Calculated properties

Formula & Space group & Case & Method & Remark & Result \\
\hline
Fe$_{2}$RuNi$_{2}$Cu & C2, no. 5 & - & PBEsol+DMFT & - & theoretical E$_{gap}$ 0.00 eV \\
Hf$_{4}$NiGe$_{4}$ & C2/m, no. 12 & - & PET-OMat-S (machine-learned potential) & - & formation enthalpy -0.64 eV per atom \\
LaNiO$_{6}$I & P312, no. 149 & (11-20)-oriented surface, 5.2 Å film & SOGGA & doubtful: it includes the strain energy of another functional's geometry & surface energy γ 0.81 J/m2 \\
Ga3PAs2 & Cmc21 & (010) surface, 10.2 Å film & MACE-MPA-0+D3(BJ) (machine-learned potential) & - & surface energy γ 0.79 J/m2 \\
Si$_{7}$CGe$_{6}$ & R3, no. 146 & Ga$_\text{Si}$ defect (site 2 of 3), 1 in 14 & rVV10 & doubtful: it includes the strain energy of another functional's geometry & ΔE$_{sub}$ 0.20 eV \\
RbSr$_{2}$TaO$_{5}$ & Immm, no. 71 & (010)-oriented surface, 6.2 Å film & r2SCAN meta-GGA & - & electron affinity (EA) 2.13 eV \\
Cu3VS2Te2 & Cmm2 & neutral V-on-Te antisite, 32-atom cell, from the pure elements & r2SCAN meta-GGA & - & ΔE$_{f}$ 4.09 eV \\
c-Zr3N4 & I-43d & Mg substituting for Zr, 1 in 12 & r2SCAN meta-GGA & - & cell length a 6.756 Å; ⟨d$_{NN}$⟩ (dopant site, 8-fold coordination) 2.386 Å; relative change in volume per atom -0.930 % \\
HfZr3Se8 & R-3m & sheet, 2 layers & GLLB-SC & - & theoretical direct band gap 1.122 eV \\
SnGe & P2$_{1}$, no. 4 & (100)-oriented surface, 12.6 Å film, hydrogen-capped & SOGGA & - & valence band maximum below the vacuum level 4.67 eV \\
Ca$_{6}$SnO$_{8}$ & Fm-3m, no. 225 & S$_\text{O}$ defect (6-fold site), 1 in 16 & r2SCAN meta-GGA & - & ΔE$_{sub}$ 3.65 eV \\
K$_{2}$CdGeSe$_{4}$ & I-42m, no. 121 & (001)-oriented surface, 16.9 Å film & PET-MAD-S 1.6 (machine-learned potential) & - & surface energy γ 0.74 J/m2 \\
AlBiS$_{2}$ & P2/c, no. 13 & - & r2SCAN+SOC & doubtful: it includes the strain energy of another functional's geometry & formation enthalpy -0.87 eV per atom \\
MgY$_{3}$Ir$_{3}$Zn$_{2}$ & Amm2, no. 38 & (010)-oriented surface, 18.3 Å film & DFT (PBEsol) & - & electron work function 3.02 eV \\
Co$_{4}$Se$_{3}$S$_{5}$ & R3, no. 146 & - & SCAN & - & theoretical E$_{gap}$ 0.00 eV \\
Ti2Pd2In & P4/mbm & (100) surface, 14.7 Å film & SOGGA & - & electron work function 3.88 eV \\
PtSi & - & (110) film, about 8 Å thick, with Al for the outermost Si & DFT (PBEsol) & - & average nearest-neighbor distance ⟨d$_{NN}$⟩ 2.361 Å; thickness d from the bottommost to the topmost atom 6.792 Å; distance from a substituted site to the nearest host atom in the film 2.377 Å \\
Hg$_{8}$SeTe$_{7}$ & P-42m, no. 111 & Bi$_\text{Te}$ defect (site 2 of 4), 1 in 14 & r2SCAN meta-GGA & - & ΔE$_{sub}$ 1.18 eV \\
W2CoPt & I4/mmm & (100) surface, 9.4 Å film & HSE03+SOC & - & theoretical E$_{gap}$ 0.00 eV \\
Pt$_{2}$ZnGa$_{2}$ & P4/mbm, no. 127 & - & DFT (PBEsol) & - & C$_{33}$ 176.2 GPa; C$_{44}$ 66.56 GPa; polycrystalline Poisson's ratio ν (Hill average) 0.373; longitudinal sound speed in the polycrystalline material 4.146 km/s; polycrystalline transverse sound velocity 1.863 km/s; Debye temperature from elastic constants 251.3 K \\
MgYbGa4 & P-6m2 & Sr substituting for Yb, 1 in 6 & r2SCAN-L & doubtful & DOS within ~0.4 eV of E$_{F}$ 0.195 states/eV per atom \\
MgZn$_{3}$Te$_{4}$ & - & (11-20)-oriented film, about 11 Å thick, with O for the outermost Te & r2SCAN meta-GGA & - & electron affinity (EA) 3.14 eV \\
Y2CrAgC & P4/mmm & neutral Ag vacancy, 30-atom cell & PBEsol+DMFT & - & largest long-lived d-shell local moment in the paramagnetic state 2.617 μB; largest instantaneous d-shell magnetic moment 3.048 μB \\
TiRhCoSn & F-43m, no. 216 & (110)-oriented surface, 6.5 Å film & DFT (PBEsol) & not the ground state & electron work function 4.42 eV \\
GaAl2PSb2 & Imm2 & (100) surface, 8.4 Å film & N12-SX & - & electron affinity (EA) 3.76 eV \\
Ti$_{3}$NiGe$_{2}$Si$_{2}$ & Pm, no. 6 & Mn$_\text{Ni}$ defect, 1 in 4 & r2SCAN meta-GGA & - & ΔE$_{sub}$ 0.16 eV \\
Cu2ZnSiSSe3 & Cm & - & HSE06 hybrid DFT & - & theoretical max. energy gap near E$_{F}$ 1.785 eV; theoretical highest occupied to lowest unoccupied eigenvalue gap 1.785 eV \\
Sc$_{2}$VPt$_{9}$ & P4/mmm, no. 123 & neutral C$_\text{i}$ defect, 24-atom cell & DFT (PBEsol) & doubtful & total magnetic moment per cell 0.897 μB \\
Co$_{2}$PtNi$_{2}$ & R-3m, no. 166 & (10-11)-oriented surface, 4.4 Å film & DFT-LDA & - & net spin moment 1.10 μB/atom \\
Sc$_{5}$Ga$_{2}$N$_{7}$ & C2/m, no. 12 & - & DFT (PBEsol) & - & volume per atom 10.7 A^3/atom \\
La$_{2}$PtAl & R3m, no. 160 & - & DFT (PBEsol) & - & formation enthalpy -0.71 eV per atom \\
La$_{4}$InGa$_{2}$ & R-3m, no. 166 & (10-11)-oriented surface, 13.4 Å film & r2SCAN+SOC & - & electron work function 2.65 eV \\